Compound  Space group  System  Functional  Work function [eV]
Re3W4Ta3Li4N16  Amm2  (210)-oriented surface  PBEsol  4.07